Simulation summary

According to HSE06, Ti2Sn (P63/mmc, hexagonal) has an electronic density of states near the Fermi level (within about 0.2 eV) of 0.133 states/eV per atom.
According to HSE06, CsK4CuO2Se (P4/mmm, tetragonal) (+1.5% [001] uniaxial strain, lateral dimensions fixed) has a calculated lowest direct bandgap of 2.545 eV.
At the PET-OMAD-S (machine-learned potential) level, ZrMoN (Pmn21, orthorhombic) shows a formation enthalpy of -0.99 eV atom⁻¹.
At the LDA level, ZnIn3PTe3Se (P1, triclinic) shows a CBM effective mass of 0.07 m₀.